Simulation summary

| compound | space group | theory | result |
|---|---|---|---|
| monoclinic P4OS4 | #4 | r²SCAN+D4 | density 2.25 g/cm³; energy above competing phases 56 meV/atom |
| monoclinic Na3BiO4 | #13 | DFT-r2SCAN | density 5.48 g/cm³; energy above competing phases -74 meV/atom; cohesive energy 3.64 eV/atom |